Formula; Case; Method; Remark; Bader charge of Mo (ground state) [e]; Bader charge of Mo (with the core hole, counting its charge) [e]; Range of the initial-state Mo 3d5/2 shifts over the like atoms (highest less lowest) [eV]
bare Mo(110); "surface Mo atom (bonded to H and 10 Mo, and to Si of the adsorbate; 0.1 Å above the adsorbate-free surface's top heavy atom; one of 3 alike) beside reacted SiH3(NiPr2) (split into C6H16NSi (on Mo) and H (on Mo)), coverage 0.89 per nm²"; r2SCAN on r2SCAN+rVV10 geometries; other products may be lower; 0.17; -0.32; 0.11